Calculated properties

* Y2Ge2O7 (space group P43212): r2SCAN (remark: without LO-TO splitting) top optical phonon 887 cm⁻¹
* MgV$_2$O$_2$F$_6$ (space group P1, #1): r2SCAN+U (remark: without LO-TO splitting) top optical phonon 935 cm⁻¹
* Sr4Al6O12(SO4) (space group I-43m): r2SCAN (remark: has imaginary modes; without LO-TO splitting) top optical phonon 1124 cm⁻¹
* AgMgRhF$_6$ (space group P$\bar{3}$1c, #163): r2SCAN (remark: without LO-TO splitting) top optical phonon 571 cm⁻¹
* Cu$_3$Si (space group I4/mmm, #139): r2SCAN (remark: without LO-TO splitting) top optical phonon 282 cm⁻¹
* BaCaLaSbO6 (space group P-1): r2SCAN (remark: without LO-TO splitting) top optical phonon 704 cm⁻¹
* MgNiFe4O8 (space group C2/m): r2SCAN+U (remark: without LO-TO splitting) top optical phonon 702 cm⁻¹
* LiHSeO$_3$ (space group P2$_1$2$_1$2$_1$, #19): r2SCAN (remark: without LO-TO splitting) top optical phonon 2937 cm⁻¹
* Ca$_2$LaInSe$_4$ (space group P2/m, #10): r2SCAN+rVV10 (remark: without LO-TO splitting) top optical phonon 221 cm⁻¹
* HgCd4S5 (space group R3m): r2SCAN+rVV10 (remark: without LO-TO splitting) top optical phonon 299 cm⁻¹
* C$_{12}$H$_4$F$_6$ (space group C2/c, #15): r2SCAN+rVV10 (remark: without LO-TO splitting) top optical phonon 3228 cm⁻¹
* AgAuIn2O4 (space group P-6m2): r2SCAN (remark: without LO-TO splitting) top optical phonon 659 cm⁻¹
* HfFe$_2$Si$_2$ (space group Pbcm, #57): r2SCAN (remark: without LO-TO splitting) top optical phonon 498 cm⁻¹
* Cu$_6$Sn$_5$ (space group C2/c, #15): r2SCAN (remark: without LO-TO splitting) top optical phonon 218 cm⁻¹
* Ge$_3$Si (space group P$\bar{4}$m2, #115): r2SCAN (remark: without LO-TO splitting) top optical phonon 402 cm⁻¹
* CaMg2MnSe4 (space group I4/mmm): r2SCAN (remark: without LO-TO splitting) top optical phonon 260 cm⁻¹